When a regular Si atom (as a self-trapping site) (charge +2; 0.6 Å into the amorphous SiO2 from the interface; nearest its centre are Si at 0.0 Å, O at 1.6 Å and O at 1.6 Å) in a stack of monoclinic HfO2(001)/amorphous SiO2 stack is calculated with PBEsol on HSE06 geometries (remark: atoms' shifts narrowly missed their lab check; one small model of the interface), the initial-state O 1s binding energy shift due to the defect, for a single atom 3.3 Å from the defect centre is 0.78 eV, the initial-state O 1s binding energy shift due to the defect, for a single atom 3.6 Å from the defect centre is 0.71 eV, the initial-state O 1s binding energy shift due to the defect, for a single atom 3.8 Å from the defect centre is 0.56 eV, the initial-state Hf 4f binding energy shift due to the defect, for a single atom 3.9 Å from the defect centre is 0.50 eV and the initial-state Si 2p binding energy shift due to the defect, for a single atom 3.9 Å from the defect centre is 0.64 eV.
When an O vacancy (charge 0; 5.1 Å into the amorphous HfO2 from the interface; nearest its centre are Hf at 2.2 Å, Hf at 2.2 Å and Hf at 2.3 Å) in a stack of all-amorphous HfO2-on-Al2O3 stack is calculated with PBEsol on HSE06 geometries (remark: atoms' shifts narrowly missed their lab check; one small model of the interface), the defect-induced O 1s core-level binding energy shift (initial-state approximation, single atom at 2.7 Å from the defect centre, higher-valued of 2 groups there) is 0.13 eV, the defect-induced O 1s XPS binding energy shift in the initial-state approximation, averaged over 2 atoms located 2.8 Å from the center of the defect is 0.04 eV, the initial-state O 1s binding energy shift due to the defect, for a single atom 2.9 Å from the defect centre is 0.06 eV, the defect-induced O 1s XPS binding energy shift in the initial-state approximation, averaged over 2 atoms located 3.1 Å from the center of the defect is 0.01 eV, the initial-state O 1s binding energy shift due to the defect, for a single atom 3.3 Å from the defect centre is 0.00 eV and the initial-state O 1s binding energy shift due to the defect, for a single atom 3.6 Å from the defect centre is 0.00 eV.